Computed values

According to r2SCAN meta-GGA, an O atom (bonded to 3 In and 1 Zn; 3.77 Å from the defect) at an O vacancy holding one H (charge +1; as H on metal; the missing O was bonded to 2 Ga and 1 Zn; nearest metals Ga at 1.8 Å, Ga at 2.0 Å, Zn at 2.7 Å, Zn at 2.9 Å and Zn at 3.2 Å) in amorphous InGaZnO4 (cooled at 3 K/ps) (remark: such values missed their lab check; a learned potential made the glass; the sign means little, as η is near 1) has a quadrupole coupling C_Q of ¹⁷O of 2.30 MHz and a field-gradient asymmetry η of 0.94.